At the HSE06 on r2SCAN+rVV10 geometries level, Gd substituting for Hf paired with an O vacancy at the 180° domain wall on (100) in polar orthorhombic (Pca2₁) HfO$_2$ (opposite tetragonal pattern on the two sides of the wall, polar layers matched, in the +1 charge state, at (0, 0, 0) plus (0.25, -0.25, 0.25) of the non-polar parent cell, 3-fold O position, 51 Å² wall area per defect) (remark: not checked against measurements; uncorrected for its images' field, which can attract the wall) shows a magnitude of ΔE between the domains on either side of the wall of 0.016 eV.